Simulation summary

Compound & Space group & Case & Method & Remark & Result \\
\hline
α-quartz SiO2 & P3221, no. 154 & V_O-V_Si complex, charge -1, spin 1/2, about C1 symmetry, nucleus: O with 1 Si at 1.59 Å, with the most spin & PBEsol on HSE06 geometries & - & ¹⁷O hyperfine coupling (Axx + Ayy + Azz)/3 -44.6 MHz; axial component of the ¹⁷O hyperfine tensor, (A∥ − A_iso)/2 -68.5 MHz; ¹⁷O quadrupole coupling constant -7.02 MHz; Voronoi spin population of the atom 0.465 electrons \\
amorphous In-Zn mixed oxide with a molar In-to-Zn ratio of 5:1 & - & In atom (bonded to 5 O; 3.65 Å from the defect) at an O vacancy holding one H (charge +1; as H on metal; the missing O was bonded to 4 In; nearest metals In at 2.0 Å, In at 2.2 Å, In at 2.8 Å, In at 3.0 Å and In at 3.6 Å) & HSE06 on r2SCAN geometries & such values missed their lab check, which had only other elements; a learned potential made the glass & QCC C_Q for In-115 213 MHz \\
amorphous Ga-Zn mixed oxide with a molar Ga-to-Zn ratio of 5:1 & - & O atom (bonded to 2 Ga and 1 Zn; 2.60 Å from the defect) at an O vacancy holding one H (charge +1; as H on metal; the missing O was bonded to 3 Ga; nearest metals Ga at 2.0 Å, Ga at 2.4 Å, Ga at 2.5 Å, Ga at 3.1 Å and Zn at 3.5 Å) & LAK on r2SCAN geometries & such values missed their lab check; a learned potential made the glass & C_Q(¹⁷O) 2.22 MHz \\
atomic Mo bound to the carbon-modified Mo(110) surface (8.9 C adatoms per nm²) & - & 1.12 nm² cell & rev-vdW-DF2 & this method missed its lab check on clean surfaces; the surface itself rearranges; the layer rearranges into a lower form than its reference; may include a further rebuilding of the surface & E_form relative to bulk Mo -0.09 eV; change in adsorption energy relative to the clean surface (positive = weaker binding) -1.20 eV \\
H-terminated Si(110) except at the reaction site & - & reaction Cl* + H* → HCl(g) (recombinative desorption) at two top atoms that surface each other across a trough (Si-Cl and Ge-H), 1.25 nm² cell & transition-state theory on rev-vdW-DF2//r2SCAN+rVV10 & r2SCAN+rVV10 missed its lab check on barriers; the products lie above the transition state & log10[k(400 °C)/s⁻¹] -4.0; log10[k(600 °C)/s⁻¹] 0.2; log10[k(800 °C)/s⁻¹] 2.8; log10[k(1000 °C)/s⁻¹] 4.6 \\
amorphous Al2O3 surface bearing 7.2 OH groups per nm² & - & reaction O-H* + BCl3 → O-BCl2* + HCl, 1.11 nm² cell & r2SCAN+rVV10 & one patch of a glass that a learned potential made; other bonds change too; the slab has a lower form & d_B-O (new bond, product state) 1.30 Å \\
Al1 N1 & P63mc, no. 186 & ordered alloy with yttrium at a site fraction x = 1/8 on the aluminum sublattice, wurtzite structure, neutral Al7YN8 cell of symmetry P3m1 & RPBE & - & average cell edge a reduced to the host unit cell 3.240 Å; average c-axis length normalized to the host unit cell 5.141 Å \\
bare (100)-oriented silicon surface with asymmetric dimers in a primitive (2×2) pattern & - & C atom (in CH3Al; bonded to 3 H and Al) of reacted AlHMe2 (split into CH4Al (on Si) and CH3 (on Si)), coverage 0.85 per nm² & r2SCAN on r2SCAN+rVV10 geometries & other products may be lower & net Bader charge of the carbon atom in the ground state -0.68 e; Bader charge of C with the core hole (hole charge included) -1.40 e; Bader electrons gained by the adsorbate upon core-hole creation (overestimates the charge transfer) 0.45 \\